HISS gives Ca4Zn2Al (R-3m) an electronic density of states near the Fermi level (within about 0.4 eV) of 0.548 states/eV per atom. HSE predicts that CoIn2 (I4/mcm, No. 140) (remark: doubtful) has a theoretical electronic band gap of 0.00 eV. WC predicts that Cs2HfF4Br2 (C2/m, No. 12) (remark: doubtful) has a harmonic mean of the directional hole effective masses of 4.037 m_e. r²SCAN predicts that In2BrCl (Pmmn) (4 + 4 superlattice) (remark: doubtful) has a harmonic mean of the directional hole effective masses of 0.277 m_e. PET-OMat-S (machine-learned potential) predicts that ReAuGa2 (Pmma, No. 51) has a bulk modulus of 131 GPa. GGA-PBEsol predicts that CoNiSi2 (Pmm2, No. 25) (3/3 SL) has a magnetic moment of 0.08 μ_B/atom. revTPSS gives La2Ni2Sn2SiGe (Amm2, No. 38) (1/1 SL) an electronic density of states near the Fermi level (within about 0.4 eV) of 0.415 states/eV per atom. SevenNet-l3i5 (machine-learned potential) gives Zn2VSe2S2 (P-4, No. 81) (2/2 SL) a bulk modulus of 36 GPa. r²SCAN predicts that YGe2 (C2/m, No. 12) has a mean interatomic distance between germanium and its 3 nearest neighbouring atoms of 2.537 Å. PET-OMat-S (machine-learned potential) predicts that KAu2As (I-42d, No. 122) has a mean atomic volume of 34.1 Å3/atom. SevenNet-0 (machine-learned potential) predicts that TiTaBi (P4/nmm, No. 129) has a Voigt–Reuss–Hill shear modulus of 37.22 GPa, a modulus of elasticity (Hill average) of 100.3 GPa, an elastic constant C11 of 151.6 GPa, an elastic constant C12 of 91.41 GPa, an elastic constant C13 of 89.97 GPa and an elastic constant C33 of 144.8 GPa. r²SCAN gives TaNbCo8Cu2 (P-4m2, No. 115) (1/1 SL) a mean atomic volume of 12.1 Å3/atom. PET-OMat-S+D3(BJ) (machine-learned potential) gives Cs2AuCuTeSe (C2/m) (2 + 2 superlattice) an enthalpy of formation of -0.62 eV/atom. GGA-PBEsol predicts that CrCo2In Heusler alloy has a magnetic moment of 0.78 μ_B/atom. In the lab, it shows a saturation moment per atom of 0.295 μB (at 4.2 or 5 K). DFT-LDA predicts that davemaoite (CaSiO3) (Pm-3m, No. 221) has a theoretical electronic band gap of 4.45 eV. MACE-MPA-0 (machine-learned potential) gives PdPt2NiSi2 (P3m1, No. 156) a bulk modulus of 163 GPa.